{"formula": "a free-standing (11-20) film of 7 cation layers cut from wurtzite (P63mc) AlN", "case": "bare", "xc": "r2SCAN+rVV10", "remark": "not checked against measurements", "average bond length in cation layer 1 from the surface (averaged over both surfaces) [Å]": 1.807, "average bond length in cation layer 2 from the surface (averaged over both surfaces) [Å]": 1.883, "average bond length in cation layer 3 from the surface (averaged over both surfaces) [Å]": 1.893, "average bond length in cation layer 4 from the surface (averaged over both surfaces) [Å]": 1.887}
{"formula": "bare platinum(111)", "case": "reaction HfCl4 → HfCl3* + Cl* at a full inhibitor layer of (dimethylamino)trimethylsilane (bound by SiMe3(NMe2) → SiC5H14N* + ½ H2; 1.8 per nm²), surface cell area 1.67 nm²", "xc": "r2SCAN+rVV10", "remark": "the inhibitors move aside, over an unknown barrier", "reacting Hf-Cl distance at the transition state [Å]": 3.39, "reacting Cl-Pt distance at the transition state [Å]": 2.33}